[r2SCAN] non-crystalline InGaZnO4, O atom (bonded to 3 In; 3.59 Å from the defect) at an O vacancy (charge +2; the missing O was bonded to 2 In, 1 Ga and 1 Zn; nearest metals In at 2.3 Å, In at 2.3 Å, Zn at 2.5 Å, Ga at 2.9 Å and Ga at 3.2 Å) (remark: not checked against measurements; a learned potential made the glass; without the cell's charged background, about 0.2 eV higher per unit of positive charge; with the core hole its sign may differ): initial-state oxygen 1s core-electron binding energy minus its mean value in the film without defects = -0.09 eV, O 1s binding energy shift without final-state effects, relative to the same atom in the absence of the defect = 0.29 eV